{"formula": "gaseous GeMe3(OPh)", "case": "name: trimethyl(phenoxy)germane", "xc": "binary-encounter-Bethe (BEB) theory on G0W0 levels//ωB97X-D3(BJ)", "remark": "not checked against measurements", "electron-impact ionization rate coefficient (Maxwellian electrons, kT = 2 eV) [m³/s]": 9e-16, "electron-impact ionization rate coefficient (Maxwellian electrons, kT = 3 eV) [m³/s]": 6.6e-15, "electron-impact ionization rate coefficient (Maxwellian electrons, kT = 5 eV) [m³/s]": 4e-14, "electron-impact ionization rate coefficient (Maxwellian electrons, kT = 10 eV) [m³/s]": 2e-13}
{"formula": "AlP", "sg": "F-43m", "case": "in shear on (111) along [11-2], other stresses relaxed", "xc": "r2SCAN meta-GGA", "distance between the Al-P neighbours that the load stretches most (at 38.5% shear strain) [Å]": 2.438, "distance between the Al-P neighbours that the load stretches most (at 42% shear strain) [Å]": 2.446, "distance between the Al-P neighbours that the load stretches most (at 45.5% shear strain) [Å]": 2.454, "distance between the Al-P neighbours that the load stretches most (at 49% shear strain) [Å]": 2.459}
{"formula": "reaction Cu(dmap)2* → Cu(dmap)* + dmap* on Al/Cu-terminated θ-CuAl2(101)", "case": "dmap: 1-dimethylamino-2-propoxide", "xc": "harmonic transition-state theory on optB88-vdW//rev-vdW-DF2", "remark": "the same calculation in rev-vdW-DF2 missed its lab check on barriers; it probably has a faster way to split", "log10 of the backward rate constant in s⁻¹ (300 °C, per site at unit coverages)": -0.3, "log10 of the reaction probability per collision from the gas (300 °C)": 0.0}
{"formula": "gas-phase ligand-exchange reaction BBr3 + Al(CH3)2Cl → BBr2Cl + Al(CH3)2Br", "xc": "PBE0-D3(BJ)//ωB97X-D3(BJ)", "remark": "not checked against measurements", "transition-state enthalpy at 298 K (relative to the separated reactants, singlet path, step 1 of 2) [kJ/mol]": -24.3}
{"formula": "perovskite SrHfO3 supercell of 8 formula units with 1 Hf replaced by In and 1 H added interstitially", "case": "stress-free P1 cell, most stable ordering found, pseudocubic frame with a ≤ b ≤ c, single-domain state at 0 K, strain held fixed", "xc": "r2SCAN+rVV10 with PBEsol's Born charges and ε∞", "remark": "not checked against measurements", "permittivity between fields of ±1 MV/cm (along c)": 28.3, "polarization induced by 1 MV/cm (along c, in the stiffer sense) [μC/cm²]": 2.41, "energy density stored at 1 MV/cm (along c, in the stiffer sense) [J/cm³]": 1.20, "polarization induced by 1 MV/cm (along c, in the softer sense) [μC/cm²]": 2.42, "energy density stored at 1 MV/cm (along c, in the softer sense) [J/cm³]": 1.20}
{"formula": "InGaZnO4", "sg": "P2/m", "case": "W on In's site next to a vacancy of In, Ga and Zn ordered in rows, charge -1, spin 1/2, on the In site with 6 O at a mean 2.19 Å and the In site with 6 O at a mean 2.19 Å, about C1 symmetry, nucleus: O with 1 W at 2.03 Å, 1 Zn at 2.03 Å and 2 In at 2.21 to 2.22 Å, 2.03 Å from the atom with the most spin", "xc": "HSE06 hybrid DFT", "remark": "sensitive to the k-mesh", "isotropic ¹⁷O hyperfine coupling a [MHz]": -5.09, "axial ¹⁷O hyperfine coupling b (A∥ = a + 2b) [MHz]": -4.24, "quadrupole coupling eQVzz/h of ¹⁷O [MHz]": 1.00, "field-gradient asymmetry η": 0.78, "net spin on the atom (in its Voronoi cell) [electrons]": 0.041, "net p spin on the atom (in its PAW sphere) [electrons]": 0.007}
{"formula": "Si diffusion along the Σ13 (31-40)[0001] symmetric tilt grain boundary in hcp Ru", "xc": "DFT (PBEsol)", "remark": "the same calculation in r2SCAN missed its lab check", "energy of the substitutional Si above the most stable state of Si there [eV]": 0.00, "energy of the pair of substitutional Si and a vacancy on Ru sites above the most stable state of Si there [eV]": 1.23, "energy of the Si interstitial or interstitialcy above the most stable state of Si there [eV]": 1.38}
{"formula": "gas-phase reaction between Sb(N(CH3)2)3 and Si2H6 that forms SbH(N(CH3)2)2 and CH3N(CH3)SiH2SiH3", "xc": "ωB97X-D3(BJ)", "reaction entropy at 298 K and 1 bar [J/(mol K)]": 33.1, "zero-point contribution to the reaction enthalpy [kJ/mol]": 1.4}
{"formula": "TS for inward diffusion of B at Nb(110)", "case": "1.6 B atoms per nm², between the lowest-energy site up to 2.15 Å below the surface and the lowest-energy site 2.15–4.3 Å below it", "xc": "rev-vdW-DF2", "height of B above the clean surface's top atoms [Å]": -2.80, "distance from B to the nearest Nb [Å]": 2.13, "Bader charge of B [e]": -1.25}
{"formula": "HfO2(001) (monoclinic, hydroxylated, bridging OH at 7.6 nm⁻²)", "case": "surface O atom (bonded to H and Hf, and to Hf of the adsorbate; 0.8 Å above the adsorbate-free surface's top heavy atom) beside the adsorbed product of the step O-H* + (O)2Hf(NEtMe)2* → (O)3Hf(NEtMe)* + HNEtMe (earlier: Hf(NEtMe)4 binds at O-H and loses NEtMe as HNEtMe, then the grafted group loses NEtMe as HNEtMe to another O-H), at a coverage of 0.95/nm²", "xc": "HSE06 ΔSCF on r2SCAN+rVV10 geometries", "remark": "its lab check passed, but had no case like this; the product may have lower forms", "core-level O 1s binding energy (from the vacuum level of the adsorbate-free surface, calibrated to one measured line) [eV]": 537.07, "core-level O 1s binding-energy shift (relative to the substrate's own line) [eV]": 1.75}
{"formula": "zinc-blende indium(III) phosphide", "sg": "No. 216", "case": "indium-site niobium, charge +2, atom: In with 4 P at 2.54 to 2.66 Å, 4.2 Å from the defect", "xc": "r2SCAN ΔSCF", "remark": "such values missed their lab check, which had only other elements; one k-point can split like atoms by about 0.3 eV", "core-level In 3d binding-energy shift (relative to the perfect crystal) [eV]": 0.53, "initial-state part of the In 3d shift (relative to the perfect crystal) [eV]": 0.56, "final-state (screening) part of the In 3d shift (relative to the perfect crystal) [eV]": -0.03}
{"formula": "gaseous AsMe2(NHtBu)", "case": "name: (tert-butylamino)dimethylarsine", "xc": "G0W0@ωB97X-D3(BJ)//ωB97X-D3(BJ)", "binding energy of occupied level 1 (counted from the highest, with levels of like energy grouped) [eV]": 8.7, "binding energy of occupied level 2 (counted from the highest, with levels of like energy grouped) [eV]": 11.1, "binding energy of occupied level 3 (counted from the highest, with levels of like energy grouped) [eV]": 11.5, "binding energy of occupied level 4 (counted from the highest, with levels of like energy grouped) [eV]": 12.1, "binding energy of occupied level 5 (counted from the highest, with levels of like energy grouped) [eV]": 13.1, "binding energy of occupied level 6 (counted from the highest, with levels of like energy grouped) [eV]": 13.8}